DFT results

Task: estimate the LDA result for Sr2CoAuC (P4/mmm).
Answer: formation energy -0.19 eV/atom

Task: estimate the HSE06 result for KNaCdTe2 (I-4m2).
Answer: formation energy -0.89 eV/atom

Task: estimate the r2SCAN result for HfV2C (Cmmm).
Answer: formation energy -0.44 eV/atom

Task: estimate the PBEsol result for BaPd2P4 (I4/mmm).
Answer: formation energy -0.74 eV/atom

Q: What does optPBE-vdW give for Cd4Al (Immm)?
A: The formation energy is 0.07 eV/atom.

Q: What does HSE06 give for Al7Sn3 (C2/m)?
A: The formation energy is 0.20 eV/atom.

Task: estimate the PBEsol result for PbSi5C6 (P31m).
Answer: formation energy 0.07 eV/atom

Q: What does r2SCAN+D3(BJ) give for Al5Sn (Cmmm)?
A: The formation energy is 0.15 eV/atom.

Q: What does PBEsol give for YSO (Cmce)?
A: The formation energy is -2.73 eV/atom.

Q: What does PBEsol give for CdHgZn2S4 (R3m)?
A: The formation energy is -0.59 eV/atom.

Q: What does RPA@r2SCAN give for Pd2Cd3 (P-3m1)?
A: The formation energy is -0.34 eV/atom.

Q: What does r2SCAN give for BaCdGaGe2 (I-4m2)?
A: The formation energy is -0.37 eV/atom.

Q: What does r2SCAN give for ZrAu4Zn3 (P4/mmm)?
A: The formation energy is -0.32 eV/atom.

Q: What does MS-PBEl give for Pb2SiGe3 (P3m1)?
A: The formation energy is 0.29 eV/atom.

Task: estimate the HSE06 result for Cs2CuAuCl6 (I4/mmm).
Answer: formation energy -1.19 eV/atom

Task: estimate the PBEsol result for Mg2PtO4 (Cmmm).
Answer: formation energy -1.87 eV/atom

Task: estimate the PET-MAD-S 1.6+D3(BJ) (machine-learned potential) result for K2MgBrClI2 (Immm).
Answer: formation energy -1.98 eV/atom

Q: What does BEEF-vdW give for BeCu2SiS4 (I-42m)?
A: The formation energy is -0.63 eV/atom.

Q: What does HSE06 give for Ca2TiPbO6 (Fm-3m) (remark: doubtful: it includes the strain energy of another functional's geometry)?
A: The formation energy is -2.31 eV/atom.

Task: estimate the SCAN+rVV10 result for γ-Mg2SiO4.
Answer: formation energy -3.16 eV/atom
Experimentally, Mg2SiO4 (Fd-3m) has a formation enthalpy of -2133 kJ/mol (γ, 298 K).

Q: What does r2SCAN-L give for NbTaAl10 (P312)?
A: The formation energy is -0.20 eV/atom.

Task: estimate the LDA result for LaPtBN (P4/nmm).
Answer: formation energy -1.30 eV/atom

Task: estimate the r2SCAN-L result for RuCu2 (Cmcm).
Answer: formation energy 0.26 eV/atom

Q: What does PBEsol give for TlSe-type KInS2 (I4/mcm)?
A: The formation energy is -0.95 eV/atom.